First-principles data

Within HSE06 on r2SCAN geometries, a Zn atom (bonded to 4 O at 1.88 to 2.06 Å) in reduced-density amorphous InGaZnO4 (ρ = 4.75 g cm⁻³) (quenched sample no. 8, free of defects) (remark: such values missed their lab check; a learned potential made the glass) is found to have a nuclear quadrupole coupling constant C_Q of ⁶⁷Zn of 29.2 MHz.